Simulation summary

RPBE run on P_Si substitutional defect at the (114) symmetric [1-10]-tilt grain boundary in C11b WSi2, one solute per 0.82 nm² of boundary area (remark: not checked against measurements) finished: change in Griffith work of interfacial separation per solute atom (Rice-Wang, negative if embrittling), solute kept at the site where cleavage finds it = -0.64 eV